Computed values

1. NaGeP (R3m, no. 160), calcium-for-sodium substitution (CaNa), 1-in-16 replacement: HSE06 hybrid DFT computed max. energy gap near EF 1.101 eV, computed E_LUMO − E_HOMO 0.000 eV
2. BaCu2P2 (P4/nmm), (100) surface, 6.3 Å film: r2SCAN+D3(BJ) work function 3.7 eV
3. YScInN3 (010) surface (Pmmn, no. 59), d_slab = 11.8 Å: DFT (PBEsol) valence band maximum below the vacuum level 3.9 eV
4. CsNiAs (P-1): r2SCAN meta-GGA density of states N(E) averaged over approximately EF ± 0.4 eV 0.577 states/eV per atom
5. Cs2InBiI6 (10-10) surface (R-3, no. 148), d_slab = 7.7 Å: HSE06 hybrid DFT EA 3.7 eV
6. SnGe5 (P21/m), Ga substituting for Sn, 1 in 8: r2SCAN meta-GGA substitution energy E_sub -0.2 eV
7. layered perovskite SRO214, yttrium-for-strontium substitution (YSr), 1-in-10 replacement: optB88-vdW density of states N(E) averaged over approximately EF ± 0.4 eV 0.468 states/eV per atom
8. Co2ZrSi2 (I4/mmm), Ir substituting for Co, 10% Ir: DFT (PBEsol) density of states N(E) averaged over approximately EF ± 0.4 eV 0.547 states/eV per atom
9. ScMnFeB2 (I-4m2), neutral N interstitial, 25-atom cell: HSE06 hybrid DFT density of states N(E) averaged over approximately EF ± 0.4 eV 0.291 states/eV per atom, spin polarization P close to the Fermi level -0.40 %, total spin magnetic moment of the cell 19.58 μB, largest local magnetic moment (spin contribution) 2.650 μB
10. TiNbGaAl (Pmmm, no. 47), zirconium-for-titanium substitution (ZrTi), 1-in-8 replacement: DFT (PBEsol) substitution energy E_sub 0.2 eV
11. UHg2 (P6/mmm, no. 191): DFT (PBEsol) heat of formation 0.1 eV atom⁻¹ [experiment: formation enthalpy = -3.9 kcal/mol]
12. SnSi3 (P3m1): BLYP density of states N(E) averaged over approximately EF ± 0.4 eV 0.072 states/eV per atom
13. CaMg5P4 (P-3m1, no. 164), neutral magnesium monovacancy (VMg) (site 1 of 3), pure-element reservoirs, 40-atom supercell: PET-OMat-S (machine-learned potential) ΔEf 2.8 eV
14. RuB (ruthenium monoboride) (Immm, no. 71), (100) surface plane, d_slab = 4.3 Å: r2SCAN meta-GGA work function 4.6 eV
15. Hf2TiVTa4Ge4 (Amm2, no. 38): r2SCAN meta-GGA average volume per atom 17 Å³ per atom
16. In3AlSe6 (Cm), Zr substituting for In (4-fold site), 1 in 12: DFT-LDA (remark: doubtful: it includes the strain energy of another functional's geometry) substitution energy E_sub -2.2 eV
17. Rh2Ga2Ge (10-10) surface (P-3m1, no. 164), d_slab = 14.3 Å: r2SCAN meta-GGA average distance from each atom to its closest neighbor 2.480 Å, extent of the slab's atomic coordinates along the surface normal 12.96 Å, min. internuclear distance 2.384 Å
18. Au6Cu (I4/mmm): PET-OMat-S (machine-learned potential) (remark: doubtful: the cells may differ in a second way, such as a distortion that only some of them made, so their differences needn't come from the stated change) bulk modulus K 133 GPa
19. NaLuPd6O8 (Pm-3, no. 200): r2SCAN meta-GGA lattice parameter a 5.743 Å
20. Au8AgIn2 (001) surface (Immm, no. 71), d_slab = 11.8 Å: HSE06 hybrid DFT (remark: doubtful: it includes the strain energy of another functional's geometry) specific surface energy 0.8 J m-2
21. IrPdCuGa (110) surface (F-43m, no. 216), d_slab = 4.2 Å: BEEF-vdW work function 5.1 eV
22. AgCu9 (Pmmm), (110) surface, 6.3 Å film: r2SCAN-L (remark: doubtful) density of states N(E) averaged over approximately EF ± 0.2 eV 0.285 states/eV per atom
23. Hf4AlP (P4/mcc, no. 124): HSE06 hybrid DFT density of states N(E) averaged over approximately EF ± 0.4 eV 0.411 states/eV per atom
24. HfNb2Mo3 (P4/mmm, no. 123), manganese-for-niobium substitution (MnNb), 1-in-8 replacement: r2SCAN meta-GGA density of states N(E) averaged over approximately EF ± 0.4 eV 0.897 states/eV per atom